DFT results

Formula	Symmetry	Method	Remark	Mixing energy relative to MgSn<sub>2</sub>As<sub>2</sub> and MgSn<sub>2</sub>Bi<sub>2</sub> in the Cmc21 structure [meV atom⁻¹]
MgSn2BiAs	Cmc21	MACE-MPA-0 (machine-learned potential)	doubtful: the cell and its end members may not have kept one structure	8.261